the reaction MoCp(CO)2(NO)(g) + 1/4 CH3CH(CH3)OH(g) → Mo(s) + 1/4 CH3C(CH3)O(g) + 11/8 CH2CHCCH(g) + 3/2 CO2(g) + 1/2 N2(g) was studied in r2SCAN+rVV10//rev-vdW-DF2 (remark: this method missed its lab check, putting depositions too far uphill), where its reaction energy from total electronic energies equals 1.75 eV, its Gibbs free energy of reaction at 200 °C and 1 bar partial pressure of each gas equals -0.22 eV, its Gibbs free energy of reaction at 300 °C and 1 bar partial pressure of each gas equals -0.60 eV and its Gibbs free energy of reaction at 400 °C and 1 bar partial pressure of each gas equals -0.97 eV.
the reaction RuOF4(g) + 3 HCOOH(g) → Ru(s) + 3 CO2(g) + H2O(g) + 4 HF(g) was studied in rev-vdW-DF2 (remark: this method missed its lab check, putting depositions too far uphill), where its reaction energy from total electronic energies equals -4.68 eV, its Gibbs free energy of reaction at 200 °C and 1 bar partial pressure of each gas equals -7.24 eV, its Gibbs free energy of reaction at 300 °C and 1 bar partial pressure of each gas equals -7.74 eV and its Gibbs free energy of reaction at 400 °C and 1 bar partial pressure of each gas equals -8.24 eV.